DFT results

r²SCAN predicts that trigonal TiV2C3 (P-3m1) has a magnetic moment per atom of 0.0 μB per atom.
r²SCAN gives orthorhombic Sc3ZnGa3 (Cmcm) a calculated band gap of 0.0 eV.
a learned potential, Reuss's bound at 300 K, on a structure that the potential relaxed and DFT didn't predicts that YAg4Al2 (I4/mmm) has a Reuss-averaged bulk modulus B_R at room temperature (ML potential) of 95.6 GPa.
rev-vdW-DF2 gives rhombohedral Pr5Bi4Te (R-3m) a ΔE_f of -1.1 eV/atom.
HSE06 predicts that orthorhombic BiSbTe (Pnma) has a calculated minimum direct band gap of 0.26 eV, a ρ of 7.55 g/cm^3 and an energy above the lowest-energy combination of other phases of 64 meV atom⁻¹.
r²SCAN gives the (10-1) surface of monoclinic Dy2MgTiO6 (P2_1/c) an E_surf of 1.6 J/m².
r2SCAN+rVV10 predicts that cadmium germanium diphosphide chalcopyrite has a bulk modulus B_0 of 77 GPa.
r²SCAN predicts that cubic TbHoFe4 (F-43m) has a volume per atom of 16 Å³/atom.
r2SCAN+U predicts that monoclinic Cu8Fe2O5(PO4)4 (C2/m) has a largest atomic magnetic moment of 4.01 μB, a magnetic polarization J of 0.00 T and a min(E_non-FM) − E_FM of -38 meV per magnetic atom.
r²SCAN predicts that orthorhombic Ba2Si5N8 (Pmn2_1) has a ρ of 4.63 g/cm^3, an energy above the lowest-energy combination of other phases of -18 meV atom⁻¹ and an atomisation energy per atom of 5.75 eV/atom.
PBEsol gives tetragonal Ti2Sn3 (P4/m) a magnetic moment per atom of 0.0 μB per atom.
r²SCAN predicts that MnCuGa (P63/mmc) has a ΔE_f of -0.2 eV/atom.
derived from displacements and Berry phases for the dielectric response (r2SCAN) predicts that orthorhombic Co2Ge3O8 (Pmn2_1) has a mean polar phonon frequency of 334 1/cm.
r²SCAN predicts that La2Ni2Rh (Cmce) has a ρ of 8.43 g/cm^3, an energy above the lowest-energy combination of other phases of 32 meV atom⁻¹, an atomisation energy per atom of 4.98 eV/atom and a D(E_F) of 0.54 per eV per atom.
r2SCAN+rVV10 gives the (011) surface of orthorhombic In3SnI5 (P2_12_12_1) a valence band maximum below the vacuum level of 5.3 eV.
r2SCAN+rVV10 gives hexagonal Y2O2S (P-3m1) a lattice thermal conductivity along the a axis at room temperature from the Boltzmann transport equation with r2SCAN of 19.48 W/m-K, a phonon thermal conductivity along b at room temperature from r²SCAN Boltzmann transport calculations of 19.48 W/m-K, a phonon thermal conductivity along the c axis at room temperature from r2SCAN Boltzmann transport calculations of 13.75 W/m-K, a phonon MFP at 50% of cumulative κ_L at room temperature from the Boltzmann transport equation with r2SCAN of 67.1 nm, an average lattice thermal conductivity κ_L at room temperature without isotope scattering (Boltzmann transport equation, r2SCAN) of 17.63 W/m-K and a proportion of heat-carrying phonon scattering due to four-phonon interactions in an r2SCAN BTE calculation at room temperature of 3.2 %.